At the r2SCAN+rVV10 with HSE06 band edges level, Li on Hg's site in MgHgSn2P4 in I-4 (in the growth that favours it most) shows an E_form (EF at midgap) of 0.34 eV. At the DFT-r2SCAN level, the (111) surface of La-V-Al compound LaV2Al20 in Fd-3m (terminated by La over 3 Al) shows an E_vac − EF of 3.57 eV.